DFT results

ZnCdN4F4 (C2/m); PBEsol+D3(BJ); volume 13.6 Å³/atom